First-principles data

According to HSE06, a two-dimensional crystal of W$_2$SeTe$_3$ (No. 26) (1 layer) has a calculated bandgap energy of 1.60 eV. According to PBEsol, Zn$_3$PbSe$_4$ (No. 221) (remark: doubtful: the cell and its end members may not have kept one structure) has a mixing energy relative to PbSe and ZnSe in the Fm$\bar{3}$m structure of 121.4 meV atom⁻¹. According to HSE06, a substitutional Mn impurity at the Ni site (MnNi) in Sc$_3$Ni$_2$Ga (No. 123) (1 in 8) has an energy of substitution of 2.36 eV. According to HSE06, Mn substituting for Li (site 2 of 2) in Li6CoO4 (P42/nmc) (4.17% Mn) (remark: doubtful: the result may have an error that comes from the set-up or the analysis) has a doped-site bond distance d$_{avg}$, averaged over the 4 nearest neighbours of 2.233 angstrom. According to r2SCAN, CrIr$_5$(010) (No. 65) (11.4 Å film) has a DOS near E$_F$ (about ±0.2 eV) of 0.928 states/eV per atom, a spin polarization ratio near the Fermi energy of 17.95 % and a maximum local spin moment of 2.208 μB. According to r2SCAN, SrRu$_2$O$_6$ (No. 162) has an elastic constant C$_{44}$ of 39.27 GPa, a Poisson's ratio from the Hill-averaged bulk and shear moduli of 0.330, a speed of sound (longitudinal, polycrystalline) of 5.489 km s⁻¹, a shear sound speed (polycrystalline) of 2.765 km s⁻¹ and a Debye characteristic temperature from elastic data of 386.2 K. According to PBEsol, a neutral Ru-on-Ag antisite in TiRuAgAl (I-4m2) (36-atom cell, from the pure elements) has a formation energy E$_f$ of -1.72 eV. According to r2SCAN, neutral N at an interstitial site (N$_{\mathrm{i}}$) in orthorhombic YPdAl (24-atom cell, from the pure elements) has a formation energy E$_f$ of -1.06 eV. According to HSE06, a neutral Au antisite on the Sb site (AuSb) in Cs$_4$Au$_2$AsSb (No. 38) (32-atom cell, from the pure elements) has a formation energy E$_f$ of 2.06 eV. At the r2SCAN level, a neutral Pd antisite on the Te site (PdTe) (site 2 of 2) in La$_4$IrPdTe$_2$ (No. 10) (32-atom cell) shows a mean radial displacement of the defect's first coordination shell (positive outward) of -0.127 angstrom and a largest host-atom relaxation distance of 0.173 angstrom. At the PBEsol+DMFT level, Cu$_2$FeAlO$_4$(11$\bar{2}$0) (No. 164) (4.2 Å film) shows a largest long-lived d-shell local moment in the paramagnetic state of 4.737 μB and a largest unscreened (instantaneous) d-shell local moment of 4.761 μB. At the HSE06+D3 level, In2Sb4Te9 (Cm) shows a volume of 32.0 A^3/atom. At the TM level, Hf$_3$Rh$_2$Al$_3$ (No. 189) shows a DOS near E$_F$ (about ±0.4 eV) of 0.502 states/eV per atom. At the HSE06@PBE level, a two-dimensional crystal of Ge$_2$Sb$_2$Se$_5$ (No. 164) (1 layer) shows a calculated bandgap energy of 0.88 eV. According to SCAN+rVV10, a neutral vacant O site (VO) in Ti$_6$NO$_2$ (No. 162) (27-atom cell) has a DOS near E$_F$ (about ±0.4 eV) of 0.629 states/eV per atom. At the AM05 level, a neutral vacant In site (VIn) in Cu$_2$InAlO$_4$ (No. 51) (32-atom cell, from the pure elements) (remark: doubtful: it includes the strain energy of another functional's geometry) shows a formation energy E$_f$ of 5.42 eV. At the LDA level, a substitutional Zn impurity at the Mn site (ZnMn) in phi-Mn$_3$Al$_{10}$ (1 in 6) (remark: doubtful: it includes the strain energy of another functional's geometry) shows an energy of substitution of 1.25 eV. According to HSE06+D3, As3SbSe2Te4 (Cm) has a ρ$_{calc}$ of 6.253 g/cm3 and a nearest-neighbor distance averaged over all atoms of 2.655 angstrom. According to r2SCAN+SOC, a substitutional W impurity at the Sc site (WSc) in CrB-type scandium monosilicide (No. 63) (1 in 14) (remark: doubtful: it includes the strain energy of another functional's geometry) has an energy of substitution of 2.19 eV. According to SevenNet-l3i5 (machine-learned potential), P substituting for O in SrBi2O6 (P-31m) (1 in 18) has an energy of substitution of 1.51 eV. At the SevenNet-0 (machine-learned potential) level, AuAg$_4$In (No. 65) shows a shear modulus (VRH average) of 10.88 GPa, an isotropic Young's modulus in the Voigt–Reuss–Hill (VRH) scheme of 31.42 GPa, a Poisson's ratio from the Hill-averaged bulk and shear moduli of 0.444, a speed of sound (longitudinal, polycrystalline) of 3.128 km s⁻¹, a shear sound speed (polycrystalline) of 0.994 km s⁻¹ and a Debye characteristic temperature from elastic data of 127.0 K. According to r2SCAN+rVV10, Co$_3$Cu$_2$(10$\bar{1}$1) (No. 166) (8.5 Å film) has an E$_{vac}$ − E$_F$ of 4.60 eV. At the PBEsol level, LaY$_2$ScO$_6$ (No. 8) shows a volume of 13.5 A^3/atom. According to LDA, S substituting for N (site 2 of 6) in Hf4Ti3CN6 (R3m) (16.7% S) has a DOS near E$_F$ (about ±0.4 eV) of 0.377 states/eV per atom.